DFT results

- SrBiMgSbO6 (space group R3): r²SCAN+rVV10 crystallographic density D<sub>x</sub> 7.06 g cm⁻³, E<sub>compound</sub> − E<sub>competing</sub> phases -11 meV per atom, cohesive energy (E<sub>coh</sub>) 4.89 eV/atom
- Co3Pt (space group Pm-3m): r²SCAN crystallographic density D<sub>x</sub> 12.65 g cm⁻³, E<sub>compound</sub> − E<sub>competing</sub> phases 33 meV per atom, cohesive energy (E<sub>coh</sub>) 5.05 eV/atom, D(E<sub>F</sub>) 0.61 per eV per atom
- Ca<sub>7</sub>AgZn<sub>8</sub>O<sub>16</sub> (space group Pmn2<sub>1</sub>): r²SCANh crystallographic density D<sub>x</sub> 5.14 g cm⁻³, E<sub>compound</sub> − E<sub>competing</sub> phases 60 meV per atom
- Rb<sub>8</sub>BaLa<sub>6</sub>HfO<sub>16</sub> (space group C2/m): r²SCAN+rVV10 crystallographic density D<sub>x</sub> 5.68 g cm⁻³, E<sub>compound</sub> − E<sub>competing</sub> phases 35 meV per atom, cohesive energy (E<sub>coh</sub>) 5.52 eV/atom
- Ca<sub>2</sub>HfTiO<sub>6</sub> (space group Pc): r²SCAN crystallographic density D<sub>x</sub> 5.57 g cm⁻³, E<sub>compound</sub> − E<sub>competing</sub> phases 13 meV per atom, cohesive energy (E<sub>coh</sub>) 6.76 eV/atom
- KLaCo<sub>4</sub>Ge<sub>2</sub>As<sub>2</sub> (space group P4/mmm): r²SCAN crystallographic density D<sub>x</sub> 6.22 g cm⁻³, E<sub>compound</sub> − E<sub>competing</sub> phases 98 meV per atom, cohesive energy (E<sub>coh</sub>) 4.15 eV/atom, D(E<sub>F</sub>) 0.44 per eV per atom
- α-aluminum(III) oxide: r²SCAN crystallographic density D<sub>x</sub> 3.99 g cm⁻³, E<sub>compound</sub> − E<sub>competing</sub> phases -313 meV per atom, cohesive energy (E<sub>coh</sub>) 6.45 eV/atom [measured: density 3.97 g/cm³ (α, theoretical density), cohesive energy 6.342 eV per atom (hexagonal, 0 K)]
- GeSi (space group P21): r²SCAN crystallographic density D<sub>x</sub> 3.91 g cm⁻³, E<sub>compound</sub> − E<sub>competing</sub> phases 8 meV per atom, cohesive energy (E<sub>coh</sub>) 4.27 eV/atom
- PdAs<sub>3</sub> (space group Im-3): PBEsol crystallographic density D<sub>x</sub> 6.84 g cm⁻³, E<sub>compound</sub> − E<sub>competing</sub> phases 46 meV per atom, D(E<sub>F</sub>) 0.56 per eV per atom
- K<sub>2</sub>ZnSb(SH)S<sub>3</sub> (space group P-1): r²SCAN crystallographic density D<sub>x</sub> 2.94 g cm⁻³, E<sub>compound</sub> − E<sub>competing</sub> phases -9 meV per atom, cohesive energy (E<sub>coh</sub>) 3.13 eV/atom
- SnF2 (space group Pbcn): r²SCAN crystallographic density D<sub>x</sub> 4.96 g cm⁻³, E<sub>compound</sub> − E<sub>competing</sub> phases -23 meV per atom, cohesive energy (E<sub>coh</sub>) 4.08 eV/atom [measured: SnF2 (C2/c): cohesive energy 3.81 eV per atom (heats of formation); SnF2 (monoclinic, C2/c): density 4.78 g/cm³ (292 K)]
- ZrCuSn (space group P6<sub>3</sub>/mmc): r²SCAN crystallographic density D<sub>x</sub> 8.13 g cm⁻³, E<sub>compound</sub> − E<sub>competing</sub> phases 19 meV per atom, cohesive energy (E<sub>coh</sub>) 4.68 eV/atom, D(E<sub>F</sub>) 0.33 per eV per atom
- LaCo<sub>3</sub>Al<sub>3</sub> (space group P4/nmm): r²SCAN crystallographic density D<sub>x</sub> 6.10 g cm⁻³, E<sub>compound</sub> − E<sub>competing</sub> phases 61 meV per atom, cohesive energy (E<sub>coh</sub>) 4.53 eV/atom
- InGaN<sub>2</sub> (space group Pna2<sub>1</sub>): r²SCAN crystallographic density D<sub>x</sub> 6.62 g cm⁻³, cohesive energy (E<sub>coh</sub>) 4.05 eV/atom
- In4SnSe2S6 (space group Cm): r²SCAN+rVV10 crystallographic density D<sub>x</sub> 4.90 g cm⁻³, E<sub>compound</sub> − E<sub>competing</sub> phases 18 meV per atom, cohesive energy (E<sub>coh</sub>) 3.60 eV/atom
- Bi<sub>4</sub>As<sub>2</sub>Se<sub>3</sub> (space group P-3m1): r²SCAN+rVV10 crystallographic density D<sub>x</sub> 8.04 g cm⁻³, E<sub>compound</sub> − E<sub>competing</sub> phases 29 meV per atom, cohesive energy (E<sub>coh</sub>) 2.93 eV/atom